First-principles data

Calculations on the Se_{Mo} defect in cubic perovskite BaMoO₃ (x_Se = 25%) with HSE06 (remark: doubtful: the average over energy may be far from the value at the Fermi level itself, and can even change the other way) yield an electronic density of states near the Fermi level (within about 0.4 eV) of 0.156 states/eV per atom. With r²SCAN, we obtain for the Ir_{Si} defect in 2H-silicon carbide (x_Ir = 2.78%) a cell parameter a of 3.086 Å, a c-axis length of 5.056 Å, an average nearest-neighbor distance at the 4-coordinate dopant site of 2.018 Å and a relative variation of the volume per atom of 0.845 %. Calculations on MgCr₅Te₃Se₅ (Cm, #8) with GGA-PBEsol yield a V/N of 21.4 Å³/atom. Calculations on In2Al3P3S3 (Pmm2) with PET-MAD-S 1.6 (machine-learned potential) yield a V/N of 23.3 Å³/atom. With HSE06, we obtain for the Ga_{V} defect in NbVO₅ (niobium vanadium oxide) (Pnma, #62) (1 in every 4 substituted) (remark: doubtful) a calculated largest spacing between adjacent energy levels near the Fermi level of 1.971 eV and a total magnetization of the cell of 2 μ_B. With GGA-PBEsol, we obtain for the neutral Si_{Hf} defect in HfSiC₂ (Pmc2₁, #26) (32-atom supercell, referenced to the pure elements) an E_f of 1.13 eV. Calculations on the (1 1 0) face of Nb-V-W compound NbV₄W₅ (P4/mmm, #123) (thickness t = 8.7 Å) with HSEsol yield a calculated electronic band gap of 0.00 eV. Calculations on the (10-10) face of Sc-Rh-Au-Cu compound Sc₄Rh₂AuCu (R-3m, #166) (thickness t = 6.6 Å) with HISS yield an electronic density of states near the Fermi level (within about 0.2 eV) of 0.512 states/eV per atom. With GGA-PBEsol, we obtain for the (1 0 0) face of ScAlGe (scandium aluminum germanide) (Cmcm, #63) (thickness t = 9.8 Å) a work function of 3.98 eV. Calculations on Ca₆SeTe₂S₃ (C2, #5) with r²SCAN (remark: doubtful) yield a conduction-band effective mass of 0.41 m_e. With r²SCAN, we obtain for Ti substituting for Hf (site 1 of 2) in Hf2InTe4 (P2/m) (1 in 8) a cell parameter a of 6.926 Å, a unit cell dimension b of 4.010 Å, a c-axis length of 8.556 Å, an average nearest-neighbor distance at the 6-coordinate dopant site of 2.848 Å and a relative variation of the volume per atom of -0.550 %. Calculations on RbICl (P-1, #2) with r²SCAN yield a V/N of 41.4 Å³/atom.